CoMnFeO4 [P4122] by r²SCAN+U → absolute difference between majority- and minority-spin VBM energies 1.44 eV, E_CBM(opposite spin) − E_CBM 0.27 eV
Sc6Ni5Pd [Cmmm] by r²SCAN → C11 182 GPa, C12 83.9 GPa, C13 86.8 GPa, C22 181 GPa, C23 86.2 GPa, C33 178 GPa
Lu2CBr2 [R-3m] by r²SCAN+rVV10 → conduction-band effective mass parallel to the ab plane 0.34 m_0, me* along c 11 m_0
HfZr3P4 [Pm-3m] by r²SCAN → E_f -1.47 eV per atom
Sc2SnSb [Cmcm] by r²SCAN → C44 18.8 GPa, C55 71.6 GPa, C66 30.0 GPa
ordered Cs0.5K0.375Na0.125Cl [R-3m] by r²SCAN+rVV10 → E_f -2.25 eV per atom
CaRhGe2 [Cmcm] by r²SCAN → E_f -0.69 eV per atom
AlTa2O6 [P42/mnm] by r²SCAN → CBM effective mass 3.40 m_0